Calculated properties

crystal  space group  case  method  remark  ²⁹Si principal hyperfine coupling constant (smallest in magnitude) [MHz]  median-magnitude eigenvalue of A(²⁹Si) [MHz]  largest-magnitude principal value of the ²⁹Si hyperfine tensor [MHz]
4H-silicon carbide  -  chlorine dopant on a carbon site next to a vanadium dopant on a silicon site, 4H polytype, charge +2, spin 1, on the quasi-cubic site of C and the quasi-cubic site of Si, about C3v symmetry, nucleus: Si with 4 C at 1.85 to 1.93 Å, 2.68 Å from the atom with the most spin, mean of 3 alike  HSE06 hybrid DFT  the isotropic part lacks core polarization  -15.5  -16.2  -18.2
diamond cubic silicon  No. 227  interstitial titanium atom, charge 0, spin 1, about C3v symmetry, nucleus: Si with 4 Si at 2.33 to 2.41 Å and 1 Ti at 2.47 Å, 2.47 Å from the atom with the most spin, mean of 3 alike  HSE06 hybrid DFT  the ground state is unsure; rough, as it's sensitive to the k-mesh; the isotropic part lacks core polarization  10.8  14.7  14.7